Calculated properties

compound & symmetry & case & method & remark & result \\
\hline
BiO$_4$Y & P2/c, no. 13 & substitutional Mg on the Y site ($\mathrm{Mg_{Y}}$) & DFT-HSE06 & further charges may be stable & transition level above valence band (+3/-1) 1.08 eV; transition level below conduction band (+3/-1) 1.08 eV \\
CdMg$_2$S$_3$ & Fdd2, no. 43 & substitutional N on the S site ($\mathrm{N_{S}}$), site 16b at 0.0 0.25 0.37 & DFT-HSE06 & - & transition level above valence band (0/-1) 1.03 eV; transition level below conduction band (0/-1) 2.54 eV \\
P$_2$PtSi$_3$ & P1, no. 1 & substitutional O on the P site ($\mathrm{O_{P}}$), site 1a at 0.94 0.56 0.6 & r²SCAN with HSE06 band edges & - & transition level above valence band (+1/0) 0.58 eV; transition level below conduction band (+1/0) 0.44 eV; transition level above valence band (0/-1) 0.93 eV; transition level below conduction band (0/-1) 0.09 eV \\
dibismuth trimolybdenum dodecaoxide (Bi$_2$Mo$_3$O$_{12}$) & P2$_1$/c, no. 14 & vacancy on the O sublattice ($\mathrm{V_{O}}$), site 4e at 0.3 0.03 0.91 & DFT-HSE06 & further charges may be stable & transition level above valence band (+2/+1) 2.33 eV; transition level below conduction band (+2/+1) 1.36 eV \\
baddeleyite-type hafnium oxide & - & S-Si pair ($\mathrm{S_{O}}$–$\mathrm{Si_{Hf}}$) & PBE0 & S_O–Si_Hf(+4) has rearranged away from the named sites; a level of S_O–Si_Hf may be missing & transition level above valence band (+4/0) 2.52 eV \\
4H-silicon carbide & - & O-S pair ($\mathrm{O_{C}}$–$\mathrm{S_{C}}$) & DFT-HSE06 & O_C–S_C(+4) may not be converged & transition level above valence band (+4/+2) 0.78 eV; transition level below conduction band (+4/+2) 2.36 eV \\
Ag2Ga2TeS3 & C2 & Co on Ga's site & DFT-HSE06 & - & transition level above valence band (0/-1) 0.26 eV; transition level below conduction band (0/-1) 1.66 eV \\
bixbyite indium oxide & Ia$\bar{3}$, no. 206 & Mo-Sn pair ($\mathrm{Mo_{In}}$–$\mathrm{Sn_{In}}$) & PBE0 & - & transition level above valence band (+4/+3) 1.64 eV; transition level above valence band (+3/+2) 2.41 eV \\